First-principles data

## Pd3Ag2Sn (P2/m), (001) surface, 20.8 Å film
optPBE-vdW results
remark: doubtful: it includes the strain energy of another functional's geometry
E_surf: 0.95 J/m2

## (110) V4Cr5 surface (I4/mmm), 12.2 Å thick layer
PET-OMat-S (machine-learned potential) results
E_surf: 2.82 J/m2

## (010) Cs2AgVS4 surface (Fddd), 10.5 Å thick layer
PET-OMAD-S+D3(BJ) (machine-learned potential) results
E_surf: 0.45 J/m2

## CaIrO3 (R-3), (0001) surface, 4.8 Å film
PBEsol results
E_surf: 0.82 J/m2